Computed values

Task: estimate the r2SCAN result for the hafnium palladium silicide HfPdSi (space group P-62m).
Answer: R(450 nm) 46 %, R(550 nm) 47 %, R(633 nm) 49 % and R(650 nm) 49 %

Task: estimate the r2SCAN result for the platinum indium arsenide Pt₈In₂As (space group P4/mmm).
Answer: R(450 nm) 62 %, R(550 nm) 65 %, R(633 nm) 67 % and R(650 nm) 67 %

Q: What does r2SCAN give for BaCa₂Zn₆ intermetallic (space group P6/mmm)?
A: The R(450 nm) is 64 %, the R(550 nm) is 69 %, the R(633 nm) is 75 % and the R(650 nm) is 76 %.

Task: estimate the r2SCAN result for Ca₂Ir₄Ge₃As (space group P-4m2).
Answer: R(450 nm) 46 %, R(550 nm) 56 %, R(633 nm) 59 % and R(650 nm) 59 %

Task: estimate the r2SCAN result for the platinum rhodium sulfide Pt₂RhS₄ (space group Imma).
Answer: R(450 nm) 50 %, R(550 nm) 50 %, R(633 nm) 50 % and R(650 nm) 50 %

Task: estimate the r2SCAN result for ZrTaW₄ intermetallic (space group F-43m).
Answer: R(450 nm) 59 %, R(550 nm) 57 %, R(633 nm) 57 % and R(650 nm) 58 %

Q: What does r2SCAN give for Mn₆FePt intermetallic (space group P4/mmm)?
A: The R(450 nm) is 52 %, the R(550 nm) is 52 %, the R(633 nm) is 52 % and the R(650 nm) is 53 %.

Q: What does r2SCAN give for CaScAu₂ intermetallic (space group P4/mmm)?
A: The R(450 nm) is 37 %, the R(550 nm) is 32 %, the R(633 nm) is 46 % and the R(650 nm) is 53 %.